First-principles data

| Compound | Space group | Case | Method | Remark | Formation energy E$_{f}$ [eV] |
|---|---|---|---|---|---|
| Li2Si | R-3m | neutral Si-on-Li antisite (11-fold site), 24-atom cell, Si-rich | MS2 | doubtful: it includes the strain energy of another functional's geometry | 1.21 |
| SiGe | I-4m2 | neutral Si-on-Ge antisite (next to 2 Ge and 2 Si), under -0.8% of biaxial strain in the (001) plane, 30-atom cell, Ge-rich | PET-OMat-S (machine-learned potential) | - | -0.09 |
| monoclinic ordered Ga$_{0.6}$Al$_{0.4}$Sb | Cm, monoclinic | neutral antimony vacancy (site 4 of 5), relative to the pure elements, supercell of 30 atoms | vdW-DF-cx | doubtful: it includes the strain energy of another functional's geometry | 3.06 |
| HfTiO4 | P-421m | neutral O interstitial, 24-atom cell, from the pure elements | LAK | doubtful: it includes the strain energy of another functional's geometry | 1.54 |
| tetragonal In$_{3}$GaAl$_{2}$Sb$_{6}$ | P-4m2, tetragonal | neutral antimony vacancy (site 3 of 3), relative to the pure elements, supercell of 24 atoms | DFT (PBE) | - | 2.49 |
| Ge3Si3C2 | R3m | neutral Ge vacancy (next to 1 C), 32-atom cell, from the pure elements | DFT (PBEsol) | - | -0.59 |
| cuprite copper(I) oxide | - | neutral oxygen vacancy, O-rich limit, 24-atom supercell | r²SCAN+D3(BJ) | doubtful: it includes the strain energy of another functional's geometry | 2.28 |
| trigonal InGaAlN$_{3}$ | P3m1, trigonal | neutral indium antisite on the gallium site, (0001) biaxial strain ε = -1.5% (indexed on the ordered crystal's axes), 24 atoms per cell, elemental reference states | DFT (PBEsol) | doubtful: it includes the strain energy of another functional's geometry | 1.27 |